| Compound | Space group | Method | Result | experiment |
|---|---|---|---|---|
| rutile (TiO2) | - | GGA-PBEsol | VRH shear modulus G 111.6 GPa; E_Hill 287.6 GPa; energy difference ΔE with respect to the P3121 phase -103.5 meV atom⁻¹; ν_VRH 0.288 | shear modulus 112.4 GPa (rutile, ultrasonic), Young's modulus 283 GPa (rutile, ceramic), Poisson's ratio 0.28 (rutile) |
| hexagonal K3Bi | No. 194 | MS2 | calculated Eg^dir 0.255 eV | - |